Computed values

r2SCAN+rVV10 on rev-vdW-DF2 geometries gives an ordered monolayer of the phosphonic acid C11H23O3P (R-PO(OH)2 → RPO3H* + H*, R = undec-10-enyl, H* on a surface anion) on bare (111) surface of Cu2O (4.84 molecules per nm², 3 per cell) (remark: this kind of calculation missed its lab check; such changes were mostly too negative; a non-stoichiometric surface may be more stable; not every molecule is bonded to the surface; protons moved, so the layer isn't quite the equation's product; includes a rearrangement of the surface) a vacuum level shift ΔE_vac on coating, excluding band bending of -0.78 eV.
r2SCAN+rVV10 on rev-vdW-DF2 geometries predicts that an ordered monolayer of the amine C10H6F17N (R-NH2 → RNH2*, R = 1H,1H,2H,2H-perfluorodecyl) on unmodified copper (111) (2.6 molecules per nm², 1 per cell) (remark: this kind of calculation missed its lab check; such changes were mostly too negative) has a work function change upon coating of -1.06 eV.
optB88-vdW on rev-vdW-DF2 geometries gives an ordered monolayer of the thiol C11H24OS (R-SH → RS* + ½ H2, R = 11-hydroxyundecyl) on bare W(110) (4.04 molecules per nm², 2 per cell) (remark: this kind of calculation missed its lab check; such changes were mostly too negative; noisy by about 0.05 eV) a work function change upon coating of -1.66 eV.
optB88-vdW on rev-vdW-DF2 geometries predicts that an ordered monolayer of the carboxylic acid C9H18O2 (R-COOH → RCOO* + H*, R = octyl, H* on a surface anion) on bare (-111) surface of the monoclinic polymorph of HfO2 (2.29 molecules per nm², 1 per cell) (remark: this kind of calculation missed its lab check; such changes were mostly too negative) has a vacuum level shift ΔE_vac on coating, excluding band bending of -1.33 eV.
BEEF-vdW on rev-vdW-DF2 geometries gives an ordered monolayer of the amine C18H39N (R-NH2 → RNH2*, R = octadecyl) on bare (0001) surface of α-Al2O3 (2.56 molecules per nm², 1 per cell) (remark: this kind of calculation missed its lab check; such changes were mostly too negative) a vacuum level shift ΔE_vac on coating, excluding band bending of -1.73 eV.
BEEF-vdW on rev-vdW-DF2 geometries gives an ordered monolayer of the alkene C8H8 (Si-H* + R-CH=CH2 → Si-CH2CH2R*, R = phenyl) on H/Si(100)-(2×1) (1 H on each dimer atom) (3.38 molecules per nm², 2 per cell) (remark: this kind of calculation missed its lab check; such changes were mostly too negative) a vacuum level shift ΔE_vac on coating, excluding band bending of -0.47 eV.
BEEF-vdW on rev-vdW-DF2 geometries predicts that an ordered monolayer of the silanetriol C8H20O3Si (O-H* + R-Si(OH)3 → O-Si(OH)2R* + H2O, R = octyl) on β-Si3N4(0001) (6.0 OH/nm², 6.0 NH/nm²) (2 molecules per nm², 1 per cell) (remark: this kind of calculation missed its lab check; such changes were mostly too negative; the silanes aren't cross-linked) has a vacuum level shift ΔE_vac on coating, excluding band bending of -0.80 eV.
rev-vdW-DF2 gives an ordered monolayer of the amine C18H39N (R-NH2 → RNH2*, R = octadecyl) on unmodified cobalt (0001) (3.81 molecules per nm², 1 per cell) (remark: this kind of calculation missed its lab check; such changes were mostly too negative) a work function change upon coating of -2.58 eV.
BEEF-vdW on rev-vdW-DF2 geometries gives an ordered monolayer of the carboxylic acid C5H10O2 (R-COOH → RCOO* + ½ H2, R = butyl) on unmodified molybdenum (110) (4.09 molecules per nm², 2 per cell) (remark: this kind of calculation missed its lab check; such changes were mostly too negative; a carboxylate has bent over, and binds through its carbon too) a work function change upon coating of -0.63 eV.
r2SCAN+rVV10 on rev-vdW-DF2 geometries predicts that an ordered monolayer of the phosphonic acid C10H6F17O3P (R-PO(OH)2 → RPO3H* + H*, R = 1H,1H,2H,2H-perfluorodecyl, H* on a surface anion) on bare (-111) surface of the monoclinic polymorph of ZrO2 (2.25 molecules per nm², 1 per cell) (remark: this kind of calculation missed its lab check; such changes were mostly too negative; protons moved, so the layer isn't quite the equation's product) has a vacuum level shift ΔE_vac on coating, excluding band bending of 0.24 eV.
rev-vdW-DF2 predicts that an ordered monolayer of the carboxylic acid C9H18O2 (R-COOH → RCOO* + ½ H2, R = octyl) on bare (100) surface of TiN (3.74 molecules per nm², 1 per cell) (remark: this kind of calculation missed its lab check; such changes were mostly too negative) has a work function change upon coating of 0.15 eV.
rev-vdW-DF2 gives an ordered monolayer of the thiol C12H26S (R-SH → RS* + ½ H2, R = dodecyl) on unmodified platinum (111) (3.75 molecules per nm², 1 per cell) (remark: this kind of calculation missed its lab check; such changes were mostly too negative) a work function change upon coating of -2.11 eV.
optB88-vdW on rev-vdW-DF2 geometries gives an ordered monolayer of the carboxylic acid C13H26O2 (R-COOH → RCOO* + ½ H2, R = dodecyl) on bare Ag(111) (3.97 molecules per nm², 2 per cell) (remark: this kind of calculation missed its lab check; such changes were mostly too negative; noisy by about 0.05 eV) a work function change upon coating of -0.38 eV.
BEEF-vdW on rev-vdW-DF2 geometries gives an ordered monolayer of the thiol C11H24S (R-SH → RS* + ½ H2, R = undecyl) on unmodified gold (111) (5.49 molecules per nm², 2 per cell) (remark: this kind of calculation missed its lab check; without the metal adatoms that real thiolates bind; such changes were mostly too negative; without the herringbone reconstruction) a work function change upon coating of -1.27 eV.
BEEF-vdW on rev-vdW-DF2 geometries gives an ordered monolayer of the phosphonic acid C12H11O3P (R-PO(OH)2 → RPO3H* + H*, R = biphenyl-4-yl, H* on a surface anion) on pristine anatase TiO2(101) (3.45 molecules per nm², 2 per cell) (remark: this kind of calculation missed its lab check; such changes were mostly too negative) a vacuum level shift ΔE_vac on coating, excluding band bending of -1.54 eV.
optB88-vdW on rev-vdW-DF2 geometries predicts that an ordered monolayer of the sulfonic acid C18H38O3S (R-SO3H → RSO3* + ½ H2, R = octadecyl) on unmodified ruthenium (0001) (3.97 molecules per nm², 1 per cell) (remark: this kind of calculation missed its lab check; such changes were mostly too negative; noisy by about 0.05 eV) has a work function change upon coating of -2.85 eV.
r2SCAN+rVV10 on rev-vdW-DF2 geometries predicts that an ordered monolayer of the thiol C12H26S (R-SH → RS* + ½ H2, R = dodecyl) on unmodified tantalum (110) (3.72 molecules per nm², 2 per cell) (remark: this kind of calculation missed its lab check; such changes were mostly too negative) has a work function change upon coating of -2.27 eV.
r2SCAN+rVV10 on rev-vdW-DF2 geometries predicts that an ordered monolayer of the thiol C8H18S (R-SH → RS* + H*, R = octyl, H* on a surface anion) on bare (10-10) surface of GaN (3.04 molecules per nm², 1 per cell) (remark: this kind of calculation missed its lab check; such changes were mostly too negative) has a vacuum level shift ΔE_vac on coating, excluding band bending of -0.17 eV.
r2SCAN+rVV10 on rev-vdW-DF2 geometries gives an ordered monolayer of the aminosilane C14H16F17NSi (O-H* + R-SiMe2(NMe2) → O-SiMe2R* + HNMe2, R = 1H,1H,2H,2H-perfluorodecyl) on SiO2(0001) (α-quartz, 9.7 geminal SiOH/nm²) (2.44 molecules per nm², 2 per cell) (remark: this kind of calculation missed its lab check; such changes were mostly too negative) a vacuum level shift ΔE_vac on coating, excluding band bending of -0.14 eV.
BEEF-vdW on rev-vdW-DF2 geometries predicts that an ordered monolayer of the thiol C4H10S (R-SH → RS* + H*, R = butyl, H* on a surface anion) on bare monoclinic WO3(001) (1.84 molecules per nm², 1 per cell) (remark: this kind of calculation missed its lab check; such changes were mostly too negative; protons moved, so the layer isn't quite the equation's product) has a vacuum level shift ΔE_vac on coating, excluding band bending of -1.32 eV.